Calculated properties

hybrid DFT (HSE06) run on Ba3Si2As4 (C2/c) finished: computed smallest direct gap = 1.461 eV
DFT-PBEsol run on nickel cobalt oxide (I41/amd, No. 141), substitutional Au impurity at the Ni site, 1 in 4 finished: lattice constant a = 5.688 Å, lattice constant c = 8.091 Å, mean distance from the doped site to its 4 nearest neighbours = 2.087 Å, change in volume per atom = 3.434 %
hybrid DFT (HSE06) run on SrLaAuGe (F-43m, No. 216), neutral interstitial N, 32-atom cell finished: density of states within about 0.4 eV of the Fermi level = 0.200 states/eV per atom
HSE03 run on (001)-oriented Sc8Ta surface (I4/mmm, No. 139), 4.5 Å film finished: computed band gap = 0.00 eV
DFT (LDA) run on (110)-oriented Co2AgAl3 surface (P4/mmm, No. 123), 10.0 Å film finished: work function = 4.96 eV
DFT-PBEsol run on (100)-oriented Co2Ni surface (I4/mmm, No. 139), 3.7 Å film finished: work function = 4.50 eV
r²SCAN+D4 run on LaTeO4F (C2/m, No. 12), neutral vacancy on the Te sublattice, 28-atom cell finished: net spin moment of the cell = 2 μB, largest spin moment on one atom = 0.861 μB
HSE12 run on (100)-oriented Rb2AgNbS4 surface (Fddd, No. 70), 5.8 Å film finished: computed smallest direct gap = 1.307 eV